Computed values

Ta3NbS8 [C2/m], P substituting for S (site 3 of 4), 12.5% P by PBE+D3(BJ) → mean density of states in a window of roughly ±0.4 eV centred on E_F 0.430 states/eV per atom
Zr4WC5 [R-3m], neutral H interstitial, 30-atom cell by WC → mean density of states in a window of roughly ±0.4 eV centred on E_F 0.192 states/eV per atom
Mo3CoB3 [Cmcm], Pd substituting for Co, 1 in 6 by DFT (PBEsol) → mean density of states in a window of roughly ±0.4 eV centred on E_F 0.455 states/eV per atom
NbW2CN2 [P3m1], neutral N vacancy (next to 6 W), 24-atom cell by DFT (PBE) → mean density of states in a window of roughly ±0.4 eV centred on E_F 0.347 states/eV per atom
rock-salt ZrN [Fm-3m], neutral H interstitial, 32-atom cell by DFT (PBEsol) → mean density of states in a window of roughly ±0.4 eV centred on E_F 0.301 states/eV per atom
FeCo₂Ni [Cmmm], Al substitutional on Ni, Al doping level: 25% by DFT (PBE) → mean density of states in a window of roughly ±0.4 eV centred on E_F 1.136 states/eV per atom, spin polarization near E_F -57.97 %, cell spin magnetic moment 23.96 μB, largest on-site spin moment 2.556 μB
CoNiSi₄ [R3̄m], neutral Ni vacancy, 24-atom supercell by DFT (PBEsol) → mean density of states in a window of roughly ±0.4 eV centred on E_F 0.262 states/eV per atom
CdGeN2 [R3m], Al substituting for Cd, 1 in 7 by DFT (PBE) → mean density of states in a window of roughly ±0.4 eV centred on E_F 0.070 states/eV per atom
TaNbW₂S₈, Cl substitutional on S (next to 1 Nb, 1 Ta and 1 W) in a sheet, on 1 of 24 sublattice sites by GFN1-xTB (tight binding) → mean density of states in a window of roughly ±0.4 eV centred on E_F 0.415 states/eV per atom
NbWSSe3 [P3m1], Mo substituting for W, 1 in 4 by vdW-DF-C09 (remark: doubtful) → mean density of states in a window of roughly ±0.4 eV centred on E_F 0.397 states/eV per atom
NbNiSi [F4̄3m], Pt substitutional on Ni, on 1 of 8 sublattice sites by DFT (PBE) → mean density of states in a window of roughly ±0.4 eV centred on E_F 0.697 states/eV per atom
BaPtSb [P-6m2], In substituting for Sb, 1 in 8 by DFT (PBEsol) → mean density of states in a window of roughly ±0.4 eV centred on E_F 0.615 states/eV per atom
Ni8GeSi3 [Pm], neutral Si vacancy (site 3 of 3), 24-atom cell by DFT (PBEsol) (remark: doubtful: the average over energy may be far from the value at the Fermi level itself, and can even change the other way) → mean density of states in a window of roughly ±0.4 eV centred on E_F 0.505 states/eV per atom
La₂Sn [P6₃/mmc] by DFT (PBEsol) (remark: doubtful) → mean density of states in a window of roughly ±0.4 eV centred on E_F 1.378 states/eV per atom
Sn2GeSi7 [Cm] by DFT (PBEsol) (remark: doubtful: it relaxed to a cell whose proportions differ from the given one's by over 8%) → mean density of states in a window of roughly ±0.4 eV centred on E_F 0.108 states/eV per atom
PdSi (palladium monosilicide) [P2₁3], Ge substitutional on Si, on 1 of 16 sublattice sites by DFT (PBE) → mean density of states in a window of roughly ±0.4 eV centred on E_F 0.379 states/eV per atom
Ti₂AlC MAX phase [P6₃/mmc], Zr substitutional on Ti, on 1 of 16 sublattice sites by DFT (PBEsol) → mean density of states in a window of roughly ±0.4 eV centred on E_F 0.398 states/eV per atom
NbMoN₂ [Imm2] by DFT (r2SCAN) → mean density of states in a window of roughly ±0.4 eV centred on E_F 0.396 states/eV per atom
fcc lithium by DFT-LDA → mean density of states in a window of roughly ±0.4 eV centred on E_F 0.506 states/eV per atom, Hill shear modulus 6.06 GPa, modulus of elasticity (Hill average) 16.04 GPa, elastic stiffness constant C11 17.88 GPa, elastic stiffness constant C12 13.73 GPa, elastic stiffness constant C44 11.95 GPa; vs lab value: Li (bcc, Im-3m): shear modulus 4.23 GPa; Li (phase not stated): Young's modulus 11.5 GPa (83 K, low reliability)
RuCoAl₂ [Fm3̄m] by DFT (PBEsol) (remark: doubtful) → mean density of states in a window of roughly ±0.4 eV centred on E_F 0.507 states/eV per atom
CsCd4As3 [R-3m], neutral As vacancy (4-fold site), 32-atom cell by DFT (r2SCAN) → mean density of states in a window of roughly ±0.4 eV centred on E_F 0.091 states/eV per atom
Y3Hf3CoHg2 [Amm2], neutral Y-on-Hg antisite, 27-atom cell by DFT (r2SCAN) → mean density of states in a window of roughly ±0.4 eV centred on E_F 1.014 states/eV per atom
LiRh [P6̄m2], neutral Rh vacancy, 36-atom supercell by DFT (PBE) (remark: doubtful) → mean density of states in a window of roughly ±0.4 eV centred on E_F 0.678 states/eV per atom
MgIn₃ [R3̄m] by DFT (r2SCAN) → mean density of states in a window of roughly ±0.4 eV centred on E_F 0.374 states/eV per atom, highest Γ-point phonon frequency of the simulation cell 166.3 cm⁻¹